First-principles data

single-silanol-terminated (101) surface of α-cristobalite SiO2 with a hydroxyl density of 4.9 nm⁻², etch step (*O)3Si(CF3) + HF(g) + H2O(g) → (*O)2SiF(CF3) + *OH + H2O(g) (HF breaking the Si-O back bond, with H2O as the proton's relay), 1.63 nm² cell by HSE06-D3(BJ)//r2SCAN+rVV10 with a CCSD(T) cluster correction (remark: not checked against measurements) -> co-adsorption energy of both molecules before reaction (negative if bound) -1.19 eV, reaction energy (from the separated reactants to the separated products) 1.00 eV
Si(100)-(2×1), with one H on each dimer atom, etch step (*Si)SiF3 + HF(g) + NH3(g) → *SiH + NH3(g) + SiF4(g) (HF breaking the last Si-Si back bond, with NH3 as the proton's relay; once the site has reacted with 2 HF), 1.18 nm² cell by HSE06-D3(BJ)//r2SCAN+rVV10 (remark: not checked against measurements) -> co-adsorption energy of both molecules before reaction (negative if bound) -0.90 eV, reaction energy (from the separated reactants to the separated products) -1.29 eV, reaction energy (from the separated reactants to the adsorbed products, before desorption) -1.78 eV, desorption energy of both gaseous products 0.49 eV
a-Si3N4 surface at coverages of 4.3 nm⁻² for NH2 and 4.3 nm⁻² for NH, etch step (*N)2SiF2 + HF(g) + H2O(g) → (*N)SiF3 + *NH + H2O(g) (HF breaking the Si-N back bond, with H2O as the proton's relay; once the site has reacted with 1 HF), at the Si that starts bonded to F at 1.59, F at 1.61, N at 1.73 and N at 1.75 Å, whose 1.73 Å bond breaks, 1.16 nm² cell by HSE06-D3(BJ)//r2SCAN+rVV10 with a ωB97M-V cluster correction (remark: not checked against measurements; one patch of a glass that a learned potential made; one site of one small amorphous model; the surface is metastable, as it has a lower form) -> co-adsorption energy of both molecules before reaction (negative if bound) -1.01 eV